First-principles data

With HSE06 ΔSCF on r2SCAN+rVV10 geometries, we obtain for a Ga atom (bonded to 3 C, and to O of the surface) of intact adsorbed GaMe3 on amorphous InGaZnO4 with 6.9 OH per nm² (coverage 0.86 per nm²) (remark: not checked against measurements; one small patch, and a learned potential made the glass; the surface is metastable, as it has a lower form; at best metastable, as a reacted form is lower) a core-level Ga 2p3/2 binding-energy shift (relative to Ga bonded to 3 C in gaseous GaMe3) of -2.06 eV.